[PBEsol] OH-terminated α-cristobalite SiO2(101) with 4.9 single Si-OH groups per nm², band of the O-H stretch of weakly hydrogen-bonded OH bonded to Ru and Si (one mode per cell) at the reacting site after the step O-Ru(EtCp)* + N2H4 → O-Ru(NHNH2)* + EtCpH (earlier: Ru(EtCp)(dmpd) binds at O-H and loses dmpd as Hdmpd; dmpd = 2,4-dimethylpentadienyl), cell covering 1.6 square nanometres (remark: not checked against measurements; the product may have lower forms): infrared intensity (per cell, field normal to the surface) = 1.7 km/mol